Q: What does DFT (r2SCAN) give for NiV (P4/mmm, tetragonal)?
A: The volume is 11.6 Å³/atom.

Experiment gives Br3Np (P63/m) a formation enthalpy of -725 kJ/mol, or -1.88 eV/atom (hexagonal, 298 K).
Task: estimate the DFT (PBEsol) result for Br₃Np (P6₃/m, hexagonal).
Answer: formation energy -1.39 eV/atom

Task: estimate the PET-OMat-S (machine-learned potential) result for IrPtSi₂Sr₂ (P4̄m2, tetragonal).
Answer: formation energy -0.74 eV/atom

Task: estimate the DFT (PBEsol) result for AgCu₃Pd₂ (P4/mmm, tetragonal).
Answer: lowest optical phonon at the zone centre (negative if imaginary) 106.3 cm⁻¹

Q: What does SOGGA give for In₂Ir₂MgNiZr₃ (Amm2, orthorhombic)?
A: The volume is 17.8 Å³/atom.

Q: What does TM give for Ag₈InSn₂ (C2/m, monoclinic)?
A: The formation energy is -0.06 eV/atom.

Task: estimate the DFT (LDA) result for MgO₄Sn₃ (I4mm, tetragonal).
Answer: electron effective mass 0.46 m_e

Task: estimate the DFT (r2SCAN) result for Br₂CaCl₂Rb₂ (I4/mmm, tetragonal).
Answer: elastic constant C33 35.28 GPa, elastic constant C44 5.16 GPa, Poisson's ratio (Hill average) 0.293, longitudinal speed of sound in a polycrystal 3.278 km/s, transverse speed of sound in a polycrystal 1.773 km/s and elastic Debye temperature 179.6 K

Task: estimate the DFT (PBEsol) result for HfZrNbSe6 (P3m1).
Answer: volume 21.9 Å³/atom

As measured, NaAlW2O8 (orthorhombic) has a refractive index of 1.658 (at 589 nm, least principal value).
Task: estimate the HSE06+BSE result for NaAlW2O8 (P-3m1).
Answer: binding energy of the lowest direct exciton 2.635 eV, energy of the lowest bright exciton 3.757 eV, reflectance at 589 nm 8.367 % and refractive index at 589 nm 1.814

Task: estimate the DFT (r2SCAN) result for CuO₃Ti (Pnma, orthorhombic).
Answer: largest spin moment on one atom 0.642 μB and median energy of the optical transitions 2.922 eV

Task: estimate the r2SCAN+D3(BJ) result for SeO2 (Pmc21).
Answer: hole mass (harmonic mean over directions) 2.350 m_e and median energy of the optical transitions 7.241 eV

Task: estimate the PET-OMAD-S (machine-learned potential) result for Rb3KZn2Pb2 (Pm).
Answer: lowest optical phonon at the zone centre (negative if imaginary) 33.03 cm⁻¹

Task: estimate the SOGGA result for BaSrPb2Te4 (P2/m).
Answer: volume 35.8 Å³/atom

Task: estimate the r2SCAN+rVV10 result for La6Mn2InGaS14 (P3) (spins ferromagnetic).
Answer: largest spin moment on one atom 4.404 μB

Q: What does GFN1-xTB (tight binding) give for As₂In₅P₃ (C2, monoclinic) (remark: without LO-TO splitting)?
A: The highest zone-center phonon is 342 cm-1.

Task: estimate the DFT (LDA) result for CaMo2O4 (I41/amd).
Answer: magnetic moment 0.00 μB/atom

Q: What does DFT (r2SCAN) give for AlAsGaP (Cm, monoclinic)?
A: The density is 3.904 g/cm³, the mean distance to the nearest neighbour is 2.395 Å, the lattice constant a is 17.15 Å, the lattice constant b is 3.936 Å, the lattice constant c is 7.871 Å and the β of the conventional cell is 103.3 °.

Task: estimate the HSE06+D3 result for C₂H₂N₂O (Pnma, orthorhombic) (at 3 gigapascals).
Answer: computed band gap 5.19 eV

Task: estimate the MACE-MPA-0 (machine-learned potential) result for Co₄PdPt (P3m1, trigonal).
Answer: volume 12.8 Å³/atom

Task: estimate the r2SCAN+SOC result for Cd₄Cu₂La₃ (C2/m, monoclinic) (remark: doubtful: it includes the strain energy of another functional's geometry).
Answer: formation energy -0.29 eV/atom

Q: What does SevenNet-l3i5 (machine-learned potential) give for Be₂Cd₂SeTe₃ (P3m1, trigonal)?
A: The bulk modulus is 41 GPa.

Q: What does MS0 give for Hf₅Te₄ (I4/m, tetragonal) (under biaxial strain of +1% in the (001) plane)?
A: The density of states within about 0.2 eV of the Fermi level is 0.516 states/eV per atom.

Q: What does DFT (PBEsol) give for W4Al3 (I4/mmm)?
A: The density of states within about 0.2 eV of the Fermi level is 0.498 states/eV per atom.